Computed values

Q: What does WC give for SrPbGe2O6 in Fm-3m, cubic?
A: The bulk elastic modulus is 185 GPa.

Task: estimate the GGA-PBEsol result for TaW2Ru in Fm-3m.
Answer: bulk elastic modulus 292 GPa

Q: What does HSEsol give for NbRu5Ge4 in P4/mmm?
A: The bulk elastic modulus is 272 GPa.

Task: estimate the MACE-MPA-0 (machine-learned potential) result for LaPd2GeSb in P4/nmm, tetragonal.
Answer: bulk elastic modulus 93 GPa